First-principles data

a dielectric-dependent hybrid + spin-orbit coupling gives PbTiO3/Ba0.5Sr0.5TiO3 on Ba0.5Sr0.5TiO3(001) a hole barrier from the first layer into the second of 0.820 eV, a calculated first layer's gap of 2.44 eV and a calculated second layer's gap of 3.29 eV.
a dielectric-dependent hybrid + spin-orbit coupling gives the junction between β-Al$_{0.25}$In$_{0.25}$Ga$_{1.5}$O$_{3}$ and β-Al$_{0.75}$In$_{0.5}$Ga$_{0.75}$O$_{3}$ on β-Al$_{0.25}$In$_{0.25}$Ga$_{1.5}$O$_{3}$($\bar{2}$01) (remark: this method failed a lab check: barrier for holes) a hole barrier from the first layer into the second of -0.131 eV.
HSE06 + spin-orbit coupling predicts that the junction between MgTe and AlSb on In$_{0.375}$Al$_{0.625}$Sb(110) has a hole barrier from the first layer into the second of -1.30 eV, a calculated first layer's gap of 3.00 eV and a calculated second layer's gap of 1.36 eV.
a dielectric-dependent hybrid + spin-orbit coupling predicts that AgNbO3/PbHf0.75Ge0.25O3 on AgNbO3(001) has a hole barrier from the first layer into the second of -0.146 eV, a calculated first layer's gap of 2.26 eV and a calculated second layer's gap of 3.03 eV.
HSE06 + spin-orbit coupling gives Al0.1875Ga0.8125N/In0.125Ga0.875N on GaN(0001) (remark: this method failed a lab check: barrier for holes) a hole barrier from the first layer into the second of -0.279 eV.
HSE06 + spin-orbit coupling predicts that AlAs0.75P0.25/Ge on GaAs(110) has a hole barrier from the first layer into the second of -1.34 eV, a calculated first layer's gap of 1.98 eV and a calculated second layer's gap of 0.711 eV.
HSE06 + spin-orbit coupling predicts that the junction between Al$_{0.6875}$Ga$_{0.3125}$N and Al$_{0.3125}$Ga$_{0.6875}$N on GaN(0001) (remark: this method failed a lab check: barrier for holes) has a hole barrier from the first layer into the second of -0.176 eV.
a dielectric-dependent hybrid + spin-orbit coupling gives SrHf0.5Sn0.5O3/SrHf0.75Sn0.25O3 on BaHf0.75Sn0.25O3(001) a hole barrier from the first layer into the second of -0.0258 eV, a calculated first layer's gap of 6.32 eV and a calculated second layer's gap of 6.30 eV.